First-principles data

## CdF6LiRb2 in Fm-3m, neutral Rb interstitial, 40-atom cell, from the pure elements
HSE results
remark: doubtful: it includes the strain energy of another functional's geometry
E_form: -2.1 eV

## Cd2HgS2Se in I-4m2, neutral Se-on-S antisite, 30-atom cell, from the pure elements
r²SCAN results
E_form: 0.0 eV